{"formula": "a-InGaZnO4 (low density, 4.75 g/cc)", "case": "O atom (bonded to 1 In, 1 Ga and 2 Zn; 3.40 Å from the defect) at an O vacancy holding one H (charge +1; as H on metal; the missing O was bonded to 1 Ga and 2 Zn; nearest metals Ga at 1.8 Å, Zn at 2.1 Å, Zn at 2.8 Å, In at 3.1 Å and Ga at 3.7 Å)", "xc": "LAK on r²SCAN geometries", "remark": "such values missed their lab check; a learned potential made the glass", "¹⁷O QCC (C_Q) [MHz]": 2.67}